First-principles data

compound; case; functional; remark; C_Q (e²qQ/h) of ⁷¹Ga [MHz]
low-density amorphous InGaZnO₄ (5.53 g/cm³); "Ga atom (bonded to 5 O; 3.52 Å from the defect) at an O vacancy holding two H (charge +2; as one H on metal and a hydroxyl; the missing O was bonded to 1 In and 2 Ga; nearest metals Ga at 1.7 Å, In at 2.2 Å, Ga at 2.5 Å, Zn at 3.0 Å and Ga at 3.5 Å)"; LAK on r2SCAN geometries; "such values missed their lab check; a learned potential made the glass"; -25.2